Within DFT-r2SCAN, SrReF6 [Fm-3m] is found to have a volume per atom of 20.8 Å^3/atom.